First-principles data

According to HSE06, Ti8MgPb7O24 in Pm-3m has a formation enthalpy of -2.37 eV per atom.